DFT results

[phonons at Γ and the response to a field (r²SCAN+rVV10)] CdSb2 [I4122], temperature: 300, carriers: holes, doping: 19: static permittivity, as AMSET was given it = 26.5, polar phonon's effective energy = 9 meV
[r²SCAN] Cu3Ge2Si3P6(110) surface [I-43m]: work function = 4.91 eV